Simulation summary

formula, space group, theory, result
alphaII-VO(PO₄), -, r²SCAN+rVV10, elastic modulus c11 235 GPa; elastic modulus c12 11.8 GPa; elastic modulus c13 8.1 GPa; elastic modulus c33 46.2 GPa; elastic modulus c44 27.4 GPa; elastic modulus c66 78.8 GPa
Sr₂Pd₂In, "C2/c, #15", DFT-r2SCAN, elastic modulus c46 3.8 GPa
Lu₂ZnS₄, "Pnma, #62", DFT-r2SCAN, elastic modulus c11 112 GPa; elastic modulus c12 50.1 GPa; elastic modulus c13 52.6 GPa; elastic modulus c22 117 GPa; elastic modulus c23 51.2 GPa; elastic modulus c33 134 GPa
BaP8, P-1, DFT-r2SCAN, elastic modulus c24 6.0 GPa; elastic modulus c25 -5.2 GPa; elastic modulus c26 -8.4 GPa; elastic modulus c34 12.0 GPa; elastic modulus c35 -10.2 GPa; elastic modulus c36 -2.4 GPa